DFT results

1. Cu6Ba2P3 [No. 189], substitutional Sr impurity at the Ba site, 1/6 substitution: r2SCAN+SOC substitution energy 0.18 eV
2. Pt6TeSe5 [R32]: r²SCAN cell volume per atom 19.5 A^3/atom